compound & system & functional & remark & initial-state ΔE_B(Sn 3d), defective minus perfect crystal, for a single atom 2.3 Å from the defect centre (lower signed value of 2 site types there) [eV] & initial-state Sn 3d core-level binding energy shift relative to the pristine crystal, averaged over 2 atoms at 2.3 Å from the defect center (higher value of 2 inequivalent site types at that distance) [eV] \\
\hline
tetragonal rutile SnO₂ & vacancy on the O sublattice (V_O), q = +2 & DFT (r2SCAN) & such values missed their lab check, which had only other elements & 1.14 & 1.24 \\